{"formula": "Li5Al3Si2P2", "sg": "P-4m2, tetragonal", "case": "temperature: 300, carriers: holes, doping: 19", "xc": "r2SCAN's bands with HSE06's correction to the gap (without spin-orbit coupling)", "theoretical bandgap used in the calculation [eV]": 0.95}
{"formula": "MgNH", "sg": "P4/nmm, tetragonal", "case": "temperature: 300, carriers: electrons, doping: 19", "xc": "r2SCAN's bands with HSE06's correction to the gap (without spin-orbit coupling)", "theoretical bandgap used in the calculation [eV]": 3.27}
{"formula": "PdGeS3", "sg": "Pmma, orthorhombic", "case": "temperature: 300, carriers: holes, doping: 19", "xc": "r2SCAN's bands with HSE06+D3's correction to the gap (without spin-orbit coupling)", "theoretical bandgap used in the calculation [eV]": 1.82}
{"formula": "Li2ThN2", "sg": "P-3m1, trigonal", "case": "temperature: 300, carriers: holes, doping: 19", "xc": "r2SCAN's bands with HSE06's correction to the gap (without spin-orbit coupling)", "theoretical bandgap used in the calculation [eV]": 3.27}
{"formula": "Sm2O2S", "sg": "P-3m1", "case": "temperature: 300, carriers: holes, doping: 19", "xc": "r2SCAN's bands with HSE06's correction to the gap (without spin-orbit coupling)", "remark": "4f levels left out", "theoretical bandgap used in the calculation [eV]": 3.96}